First-principles data

Crystal, Symmetry, Functional, Result
Sr5AuZn4, P4/mmm, r2SCAN, Sr 4d PDOS at EF (states/eV/Sr atom) 0.82; Au 5d PDOS at EF (states/eV/Au atom) 0.048; Zn 3d PDOS at EF (states/eV/Zn atom) 0.005
Ni2NbSn, P63/mmc, r2SCAN, bulk resistivity times mean free path along the axis where the product is largest 17.0 ×10⁻¹⁶ Ω m²